According to DFT-r2SCAN, a MgFeF₄(100) slab (Cmmm) (13.3 Å slab) has an electron affinity of 4.47 eV.